DFT results

InGa2B2P5 in I-4m2, (100) surface, 3.6 Å film by DFT-PBEsol => avg. NN distance r_NN 2.073 angstrom, z_max − z_min of the slab's atomic positions 7.178 angstrom, minimum atomic pair distance r_min 1.879 angstrom
PtTe in R-3m, neutral Pt self-interstitial (Pt_{i}), 28-atom cell by DFT-PBE => max. displacement of host atoms 0.098 angstrom
Ga3Sb2As in Cm by DFT-PBEsol => cell volume per atom 26.5 Å^3/atom
Li7Sn2 in Cmmm, neutral Li-on-Sn antisite (next to 13 Li and 1 Sn), 36-atom cell by DFT (LDA) => density of electronic states g(E) within roughly 0.4 eV on either side of the Fermi level 0.217 states/eV per atom
In2AlNP2 in P3m1, (11-20) surface, 5.8 Å film by DFT-PBEsol => surface energy σ 0.83 J/m^2
InGa2Al3As6 in Cm by PET-OMat-S (machine-learned potential) => cell volume per atom 24.6 Å^3/atom
NbSnS2Se2 in Pm by DFT-PBEsol (remark: doubtful: it includes the strain energy of another functional's geometry) => formation energy from the elements -0.61 eV per atom
(001)-oriented FeB-type YNi surface, 8.1 Å film by DFT-r2SCAN => density of electronic states g(E) within roughly 0.2 eV on either side of the Fermi level 0.661 states/eV per atom